Ru3Pr2Ge5 in P4/mnc
functional: PBEsol with Hubbard-I f levels
calculated electronic gap E_g in the Hubbard-I treatment, where it is closed or a 4f state defines it: 0.00 eV